DFT results

HSE06 on r²SCAN geometries run on underdense amorphous InGaZnO4 of density 5.53 g/cm³, H atom (neighbours Ga at 1.63 Å (which has 3 O), Zn at 1.76 Å (4 O); nearest O at 2.48 and 2.71 Å) at an O vacancy holding one H (charge +1; as H on metal; the missing O was bonded to 1 Ga and 2 Zn; nearest metals Zn at 2.1 Å, Ga at 2.2 Å, Zn at 2.5 Å, Zn at 3.3 Å and Ga at 3.8 Å) (remark: such values missed their lab check, which had only other elements; a learned potential made the glass; includes a lasting rearrangement of the glass) finished: quadrupole coupling C_Q of ²H = 0.079 MHz, field-gradient asymmetry η = 0.27